{"formula": "CsSnBiI5Br", "sg": "Cc", "xc": "GGA-PBEsol", "hole effective mass mh* harmonically averaged over directions [m_0]": 1.676}
{"formula": "Ga2TeS", "case": "sheet", "xc": "GGA-PBEsol", "hole effective mass mh* harmonically averaged over directions [m_0]": 0.208, "maximum zone-centre phonon frequency ω_max of the modelled cell [1/cm]": 335.6}
{"formula": "SiCN2", "sg": "Pmn21", "xc": "GGA-PBEsol", "hole effective mass mh* harmonically averaged over directions [m_0]": 0.542, "mixing energy relative to CN and SiN in the Pnnm structure [meV atom⁻¹]": 250.4}
{"formula": "Ag2WSe4", "sg": "I-42m", "xc": "vdW-DF3-opt1", "hole effective mass mh* harmonically averaged over directions [m_0]": 0.681}